According to SCAN, Ru2NbTi (space group Fm-3m, No. 225) has an average band velocity magnitude at EF of 3.150 10⁵ m/s.

At the PBEsol level, Pd5CuTi2 (space group I4/mmm, No. 139) (ε_biax = -3.6% in the (001) plane, all other strains zero) shows a spin polarization near the Fermi level of 32.25 %, a strain energy of 55.82 meV atom⁻¹ and an average of the two in-plane principal stresses (tension taken as positive) of -19.29 GPa.

According to HSE06, Ga2InBAs4 (space group R3m, No. 160) has an isotropic shear modulus μ (Hill approximation) of 43.70 GPa, a Hill-averaged Young's modulus of 109.7 GPa, an elastic stiffness coefficient c11 of 127.1 GPa, an elastic stiffness coefficient c12 of 46.31 GPa, an elastic stiffness coefficient c13 of 38.30 GPa and an elastic stiffness coefficient c33 of 176.3 GPa.

At the PBEsol level, Ni3Mo4 (space group P6/mmm, No. 191) shows a B0 of 271 GPa.

At the PBEsol level, ZnCd2S3 (space group Cmc21) shows a lowest optical phonon frequency at Γ (imaginary shown as negative) of 47.41 1/cm, an average high-frequency dielectric constant of 6.197 and a zero-frequency electronic refractive index (directional average) of 2.489.

According to PBEsol, Co6Lu2YCa3 (space group Cmmm, No. 65) has a heat of formation of 0.2 eV atom⁻¹.

At the r2SCAN level, ScNa2SbS4 (space group P2/m, No. 10) (in the Na2ScSbSe4 lattice) shows a calculated band gap of 1.7 eV.

According to PBEsol, Ga2BaS2Se2 (space group Cccm, No. 66) has an εs of 10.

According to MS2, BiAuOTe (space group Cmme, No. 67) (3 GPa) has a DOS near EF (about ±0.2 eV) of 0.021 states/eV per atom.

According to LAK, TiNbAl6 (space group Cmmm) has a heat of formation of -0.5 eV atom⁻¹.

At the B1WC level, MoSTe (space group R3m, No. 160) (-1% biaxial strain parallel to (0001)) shows a calculated band gap of 1.2 eV.

According to r2SCAN, Tl2In (space group I4/mmm, No. 139) has a heat of formation of 0.0 eV atom⁻¹.

According to HSE06, AlGa4As3N2 (space group C2, No. 5) has an a of 11.34 angstrom, a lattice parameter b of 5.190 angstrom, a unit-cell parameter c of 8.121 angstrom, a mass per unit volume of 5.396 g/cc, a mean NN distance of 2.110 angstrom and a conventional-cell β of 134.0 deg.

According to MACE-MPA-0 (machine-learned potential), KAgZn3O4 (space group Cm) (+2.4% biaxial strain in the (010) plane, other dimensions held) has a strain energy of 8.397 meV atom⁻¹ and an average of the two in-plane principal stresses (tension taken as positive) of 3.677 GPa.

According to PBEsol, Fe3Ni2Co (space group C2/m, No. 12) has a ν (Hill average) of 0.305, a speed of sound (longitudinal, polycrystalline) of 5.891 km s⁻¹, a transverse wave speed cT in a polycrystalline solid of 3.120 km s⁻¹ and a ΘD (elastic) of 470.2 K.

According to r2SCAN, PtP2 (space group C2/c) has an isotropic shear modulus μ (Hill approximation) of 83.26 GPa, a Hill-averaged Young's modulus of 209.4 GPa, a ν (Hill average) of 0.258, a speed of sound (longitudinal, polycrystalline) of 5.499 km s⁻¹ and a transverse wave speed cT in a polycrystalline solid of 3.142 km s⁻¹.